First-principles data

[DFT (r2SCAN)] BaFCl (space group P4/nmm), on the lattice of EuFCl: minimum optical phonon frequency ω_min at the Γ point (imaginary modes negative) = 87.32 cm-1